DFT results

formula; symmetry; system; theory; remark; γ_surf [J/m^2]; measured
CdZn4Se5(100) surface; I-4m2; 4.0 Å slab; PBEsol; -; 0.32; -
trirutile-type MgTa2O6(100) surface; -; 4.7 Å slab; PBEsol; -; 1.17; -
TaW(110) surface; Cmme; 6.6 Å slab; PET-OMAD-S (machine-learned potential); -; 3.29; -
GaAl3S6(010) surface; Cm; 7.2 Å slab; PET-MAD-S 1.6 (machine-learned potential); -; 0.56; -
Ta2TiC3; Immm; (001) surface, 9.3 Å film; LDA; doubtful: it includes the strain energy of another functional's geometry; 4.21; -
beta-Si3N4(0001) surface; -; 5.8 Å slab; PET-MAD-S 1.6 (machine-learned potential); -; 2.89; Si3N4 (phase not stated): mean surface energy 1.8 J/m² (powder, clean, not oxidised)
Mg2ZnS3; P-3m1; (11-20) surface, 9.1 Å film; PBEsol; -; 0.92; -
orthorhombic CaCl2(010) surface; Pnnm; 6.5 Å slab; r²SCAN+D3(BJ); doubtful: it includes the strain energy of another functional's geometry; 0.40; -